Pt10SnGe (space group P-1); r2SCAN meta-GGA; lowest optical-branch frequency at the BZ center (negative for an imaginary mode) -26.25 cm-1
OsPbF6 (space group No. 148); r2SCAN meta-GGA (remark: doubtful: the run may have ended in a false, metastable or unconverged electronic or spin state); lowest optical-branch frequency at the BZ center (negative for an imaginary mode) -1044 cm-1
InCdRbBr6 (space group No. 149); r2SCAN+D3(BJ)-ATM; lowest optical-branch frequency at the BZ center (negative for an imaginary mode) 34.27 cm-1; ε∞ (isotropic average) 3.093; orientationally averaged refractive index in the long-wavelength limit 1.759; signed birefringence (nε − nω) -0.137
anti-ReO3 Cu3N, (001) biaxial strain, ε = +1.5%; PBEsol+D3(BJ); lowest optical-branch frequency at the BZ center (negative for an imaginary mode) -27.45 cm-1
InTi2Hf (space group No. 47); DFT (PBEsol); lowest optical-branch frequency at the BZ center (negative for an imaginary mode) 103.5 cm-1; e-ph coupling constant 0.645; mean free path of electrons at room temperature 2.214 nm
W3Ti (space group No. 71); HSE06 hybrid DFT; lowest optical-branch frequency at the BZ center (negative for an imaginary mode) 147.8 cm-1
perite (BiPbO2Cl); r2SCAN meta-GGA; lowest optical-branch frequency at the BZ center (negative for an imaginary mode) 68.53 cm-1; κl,avg (300 K) 2.614 W/m·K
BiSb3Te6 (space group Pm); rVV10; lowest optical-branch frequency at the BZ center (negative for an imaginary mode) 34.97 cm-1
HgMg3Te4 (space group No. 6), fixed Cd3HgTe4 cell; r2SCAN meta-GGA; lowest optical-branch frequency at the BZ center (negative for an imaginary mode) 26.65 cm-1
Hf2Si2SeS (space group No. 99), fixed Hf2Ge2SeS cell; r2SCAN meta-GGA; lowest optical-branch frequency at the BZ center (negative for an imaginary mode) 86.68 cm-1
B2 PdMn (space group No. 221), (001) biaxial strain, ε = -1.2%; MACE-MPA-0 (machine-learned potential) (remark: not the ground state); lowest optical-branch frequency at the BZ center (negative for an imaginary mode) 182.3 cm-1
vulcanite CuTe (space group Pmmn); optPBE-vdW; lowest optical-branch frequency at the BZ center (negative for an imaginary mode) 63.20 cm-1